{"formula": "amorphous SiO2 with 4.1 F per nm²", "case": "ligand transfer F* + SiHCl(CH3)2 → H* + SiFCl(CH3)2, which hands H to a top Si atom (originally bonded to 3 O and 1 F), 1.45 nm² cell", "xc": "ωB97M-V//r²SCAN+rVV10 with a CCSD(T) cluster correction", "remark": "not checked against measurements; one patch of a glass that a learned potential made; the surface is metastable, as it has a lower form", "adsorption energy before reaction (negative if bound) [eV]": -0.49, "reaction energy (from the separated reactants to the separated products) [eV]": 0.01, "reaction energy (from the separated reactants to the adsorbed products, before desorption) [eV]": -0.42, "desorption energy of the gaseous product [eV]": 0.42}
{"formula": "Zn on Hf's site near the interface of amorphous HfO2 on amorphous InGaZn4O7", "case": "1.0 Å into the amorphous HfO2 from interface 2, at a site bonded to 7 O", "xc": "TASK", "remark": "one site in one model; includes a wider rearrangement of the stack; involves a charge at which the stack's own anions bond to each other; not converged with the cell's size; the same calculation in HSE06 missed its lab check", "effective correlation energy U (charge +1) [eV]": 0.02}
{"formula": "monoclinic ZrO2", "case": "substitutional Hg impurity at the Zr site (Hg_Zr), charge -1, spin 1/2, about C1 symmetry, nucleus: O with 3 Zr at 2.05 to 2.16 Å, 2.68 Å from the atom with the most spin", "xc": "r²SCAN on HSE06 geometries", "remark": "this charge is never the stable one", "quadrupole coupling eQVzz/h of ¹⁷O [MHz]": -0.37, "net spin on the atom (in its Voronoi cell) [electrons]": 0.028}
{"formula": "substitutional Cl at the O site in a-InGaZnO with In:Ga:Zn = 1:2:1", "case": "at an O site originally bonded to Ga at 1.95 Å, Ga at 1.98 Å, Zn at 2.03 Å, In at 2.16 Å", "xc": "r2SCAN meta-GGA", "remark": "a learned potential made the glass; not checked against measurements; one site in one model; may include the glass's own relaxation", "Fermi level, counted upwards from the conduction band minimum, at which the ion takes two electrons and parts into a neutral O vacancy and a distant ion (charge +1) [eV]": 0.62}
{"formula": "rutile SnO2", "sg": "P42/mnm", "case": "vanadium (V, which isn't a vacancy) on Sn's site, net spin 1 μB at charge 0 and 2 μB at charge -1", "xc": "DD-r²SCAN + one-dimensional multiphonon theory with HSE06 coupling", "remark": "other routes probably dominate; such values missed their lab check badly, and real capture can be far faster", "direct multiphonon capture cross-section at 300 K (electron capture at charge 0) [cm²]": 8e-22}
{"formula": "amorphous ternary oxide containing indium and gallium in a mole ratio of 1 to 5", "case": "O atom (bonded to 3 Ga; 2.63 Å from the defect) at an O vacancy holding two H (charge 0; as two H on metals; the missing O was bonded to 3 Ga; nearest metals Ga at 1.9 Å, Ga at 1.9 Å, Ga at 2.1 Å, Ga at 3.1 Å and Ga at 3.6 Å)", "xc": "r2SCAN meta-GGA", "remark": "not checked against measurements; a learned potential made the glass; with the core hole its sign may differ", "initial-state O 1s binding-energy shift (relative to its element's mean in the defect-free film) [eV]": 0.04, "initial-state O 1s binding-energy shift (relative to the same atom without the defect) [eV]": 0.17}
{"formula": "wurtzite AlN", "sg": "P6_3mc", "case": "substitutional Hf impurity at the Al site complexed with a substitutional Zn impurity at the Al site (Hf_Al–Zn_Al), charge -1, spin 1/2, about Cs symmetry, nucleus: N with 4 Al at 1.87 to 1.90 Å, 3.55 Å from the atom with the most spin", "xc": "r²SCAN on HSE06 geometries", "remark": "in a test radical the isotropic part was over 25% off the all-electron value", "isotropic ¹⁴N hyperfine coupling a [MHz]": 27.5, "axial ¹⁴N hyperfine coupling b (A∥ = a + 2b) [MHz]": 1.64}
{"formula": "decomposition of SiH4* to SiH3* + H* over silicon-terminated Mo3Si(110) with preadsorbed fluorine (17.7 atoms/nm²)", "case": "1.35 nm² cell", "xc": "harmonic transition-state theory on RPBE//rev-vdW-DF2", "remark": "the surface itself rearranges; the layer rearranges into a higher form than its reference, and a lower one may exist; the barrier may be too high, as the path starts above the reactants' lowest state", "log10 of the backward rate constant in s⁻¹ (300 °C, per site at unit coverages)": 5.8}
{"formula": "clean (-111) face of HfO2 in the monoclinic phase", "case": "N atom (bonded to 2 C and Si, and to Hf of the surface) of intact adsorbed SiH3(NiPr2), coverage 0.76 per nm²", "xc": "PBEsol ΔSCF on r²SCAN+rVV10 geometries", "remark": "not checked against measurements; at best metastable, as a reacted form is lower", "core-level N 1s binding-energy shift (relative to N bonded to 2 C and Si in gaseous SiH3(NiPr2)) [eV]": -0.33}
{"formula": "2H-MoSe2", "sg": "P6_3/mmc", "case": "Co at an interstitial site (Co_i)", "xc": "HSE06 hybrid DFT", "remark": "a lower state may be missing; a charge may not be stable; this method missed its lab check", "lowest stable charge [e]": -1}
{"formula": "substitutional F on the O site in amorphous Ga-Zn-O (Ga:Zn = 1:2)", "case": "at an O site originally bonded to Ga at 1.89 Å, Ga at 1.95 Å, Zn at 2.09 Å, Zn at 2.15 Å", "xc": "r2SCAN meta-GGA", "remark": "a learned potential made the glass; not checked against measurements; one site in one model; may include the glass's own relaxation", "transition level below conduction band (+1/-1) [eV]": -0.41}
{"formula": "5-atom Nb cluster on bare distorted cubic TaN(100)", "case": "lowest heaped or upright form", "xc": "GGA-PBEsol", "remark": "a soft, vacancy-free slab, unlike the real crystal", "shortest Nb-Nb distance within the cluster [Å]": 2.51, "shortest distance to a surface N atom [Å]": 2.06, "net Bader charge on the cluster [e]": 1.28, "net Hirshfeld spin moment on the cluster [μB]": 0.0, "adhesion energy against the free cluster frozen in this shape (positive if bound) [eV]": 15.27}
{"formula": "reaction intermediate of Hf(CH3O)4 + SiH2Cl2 → Hf(CH3O)3Cl + SiH2ClOCH3 (ligand exchange, gas phase)", "case": "singlet, with both the old and the new bonds", "xc": "PW6B95-D3(BJ)//ωB97X-D3(BJ)", "remark": "not checked against measurements", "enthalpy at 298 K relative to the separated reactants [kJ/mol]": -34.8}
{"formula": "amorphous ternary oxide containing indium and gallium in a mole ratio of 2 to 1", "case": "Ga atom (bonded to 5 O; 3.86 Å from the defect) at an O vacancy holding one H (charge +1; as H on metal; the missing O was bonded to 4 In; nearest metals In at 2.2 Å, In at 2.2 Å, In at 2.4 Å, In at 2.6 Å and In at 3.6 Å)", "xc": "LAK on r²SCAN geometries", "remark": "such values missed their lab check; a learned potential made the glass", "quadrupole coupling C_Q of ⁷¹Ga [MHz]": -23.1}
{"formula": "InGaZnO4", "sg": "P2/m", "case": "Sn on Ga's site next to a vacancy of Ga, with its cations ordered, net spin 1 μB at charge +1 and 2 μB at charge 0, in a metastable form at charge +1", "xc": "HSE06 hybrid DFT", "remark": "may be a broken-symmetry spin state; one charge is never the lowest (negative U); the spin is unsure; such energies were too low in their lab check", "vertical emission energy if radiative (electron capture at charge +1) [eV]": 1.39, "vertical photoionization energy (hole release from charge +1) [eV]": 1.63}
{"formula": "C1 W2", "sg": "P-31m", "case": "substitutional Os impurity at the C site (Os_C), the lowest of the inequivalent sites", "xc": "r2SCAN meta-GGA", "Bader charge of Os [e]": -1.11, "magnetic moment of Os [μB]": 0, "relaxation volume [Å³]": 14.6, "shortest Os-W distance [Å]": 2.33}
{"formula": "glassy GeSe", "case": "reaction Ge-Ge + H2O → Ge-OH + H-Ge of one molecule with one Ge-Ge bond, at one 2.5 Å bond picked as typical, with the attacked Ge bonded to 2 Se and 2 Ge, and the leaving Ge to 2 Se and 2 Ge at angles of 92°, 99° and 144° to the bond", "xc": "transition-state theory on r²SCAN+rVV10", "remark": "not checked against measurements; a learned potential made the glass; may be several orders of magnitude too high; no tunnelling or back reaction", "log10 of the rate constant in s⁻¹ (once the molecule is beside the bond, 25 °C)": -21.3, "log10 of the rate per bond in s⁻¹ (in equilibrium with the gas at 1 bar, 25 °C)": -21.4}
{"formula": "glassy Hf2Si2O5N2", "case": "reaction Si-O + NH3 → Si-NH2 + H-O of one molecule with one Si-O bond, at one 1.61 Å bond picked for a low transition state, with the attacked Si bonded to 3 O and 1 N, and the leaving O to 1 Si and 1 Hf at an angle of 166° to the bond", "xc": "PBE0-D3(BJ) on r²SCAN+rVV10 geometries", "remark": "a learned potential made the glass; the attacked bond doesn't fully break", "calculated gap of the cell at Γ (in the product) [eV]": 4.93}
{"formula": "Rh", "sg": "Fm-3m", "case": "atomic hydrogen adsorbed on the (111) surface, unreconstructed, with the B step (close-packed, with a triangular microfacet), on the vicinal (332) surface with terraces 12.3 Å wide, one H per 8.0 Å of step, with H in the terrace's middle, in an fcc hollow, bonded to 3 Rh of the terrace", "xc": "GGA-PBEsol", "height above the unrelaxed terrace [Å]": 0.93, "shortest H-Rh distance [Å]": 1.84}
{"formula": "Al(CH3)2Cl adsorbed on the Al-terminated Al3Ti(110) surface pre-covered by 10.0 Cl nm⁻²", "case": "1.4 nm² cell", "xc": "optB88-vdW//rev-vdW-DF2", "remark": "the same calculation in rev-vdW-DF2 missed its lab check on clean surfaces; the surface itself rearranges; the layer rearranges into a lower form than its reference; an adsorbed state may be short-lived; may include a further rebuilding of the surface", "adsorption energy (negative if bound) [eV]": 2.48}
{"formula": "o-ZrO2 (Pca2_1) anion-codoped with N (3.12% of the anion sites) and F (3.12% of the anion sites)", "case": "stress-free, Zr32O60N2F2 cell, uniform polarization reversal with oxygen crossing the cation planes, through Pbcm", "xc": "r2SCAN meta-GGA", "remark": "the same calculation in r2SCAN+rVV10 missed its lab check; real films switch at far lower fields", "intrinsic coercive field from the path's steepest slope (forward) [MV/cm]": 14.9, "intrinsic coercive field from the path's steepest slope (backward) [MV/cm]": 14.3}
{"formula": "N1 W1", "sg": "Pm-3m", "case": "Ir hopping between interstitial positions", "xc": "RPBE on r²SCAN geometries", "remark": "not checked against measurements", "migration barrier (in all three dimensions) [eV]": 4.91, "solution energy at the highest saddle (against bulk Ir) [eV]": 7.95, "energy of the true interstitial above the lowest form, where it takes a host atom's site [eV]": 0.49, "migration barrier as a true interstitial, never resting on a host atom's site [eV]": 5.19}
{"formula": "fluorinated bixbyite In2O3(111), with 10.1 F per nm²", "case": "etch step *InF3 + *O + HF(g) + H2O(g) → *InF3-F + *O-H + H2O(g) (HF splitting its H-F bond over InF3 and O, with H2O as the proton's relay), at a site with one In that starts bonded to O at 2.09, O at 2.17, O at 2.29, F at 2.11, F at 2.16 and F at 2.24 Å, 1.78 nm² cell", "xc": "transition-state theory on HSE06-D3(BJ)//r²SCAN+rVV10", "remark": "not checked against measurements; a higher saddle may lie on the way; a lower path may exist; a surface atom is also pulled from its site; the products lie above the transition state; the surface has many forms, and lower ones may exist", "log10 of the rate constant of crossing the barrier in s⁻¹ (from the adsorbed state, 25 °C)": -12.5, "log10 of the rate constant of crossing the barrier in s⁻¹ (from the adsorbed state, 250 °C)": -1.5, "log10 of the rate constant of crossing the barrier in s⁻¹ (from the adsorbed state, 600 °C)": 4.3}
{"formula": "clean NiSi(010) surface (indexed in Pnma with b as the shortest axis)", "case": "S atom (in F2S; bonded to 2 F, and to Ni of the surface) of reacted SF4 (split into F2S (on Ni) and 2 × F (on Si)), coverage 0.89 per nm²", "xc": "PBEsol ΔSCF on r²SCAN+rVV10 geometries", "remark": "not checked against measurements; the thin slab distorts; the surface is metastable, as it has a lower form; other products may be lower", "core-level S 2p3/2 binding-energy shift (relative to S bonded to 4 F in gaseous SF4, after adding the adsorbate-free surface's work function) [eV]": -7.50}